Computed values

Crystal & Case & Method & Remark & Result \\
\hline
otherwise H-passivated Si(110) surface & reaction Br* + H* → HBr(g) (recombinative desorption) at two top atoms that surface each other across a trough (Si-Br and Si-H), 1.25 nm² simulation cell & RPBE//r2SCAN+rVV10 & r2SCAN+rVV10 missed its lab check on barriers; no saddle was found & E_a 2.62 eV \\
otherwise H-saturated Si(001)(2×1) & reaction SiH3CH3(g) → SiH2CH3* + H* (dissociative adsorption; SiH2CH3 goes to the Ge atom and H to the Si atom) at the two atoms of one dimer (bare Si and bare Ge), 2.36 nm² simulation cell & HSE06-D3(BJ)//r2SCAN+rVV10 & not checked against measurements & adsorption energy prior to reaction, negative for binding -0.63 eV; energy of the product relative to the separated reactants -2.28 eV \\
Mn diffusion along the coincidence interface of Cu(111) with Ti-terminated TiN(111) & matched at 4:3 surface cells, rotated by 30°, TiN strained by -2.4% and -2.4% & PBEsol & the same calculation in r2SCAN missed its lab check; an idealized interface; may depend on the cell's width & activation energy difference relative to bulk diffusion, along the easiest direction -0.29 eV; minimum Q_gb plus segregation energy, relative to lattice diffusion -0.37 eV \\
gaseous Ge(vinyl)3 & name: trivinylgermanium & ωB97M-V//ωB97X-D3(BJ) & - & Ge 4p character of the vertically ionized orbital 57 %; C 2p character of the vertically ionized orbital 30 %; Ge 4s character of the vertically ionized orbital 8 %; RMS radius of the orbital vacated by vertical ionization 2.1 angstrom \\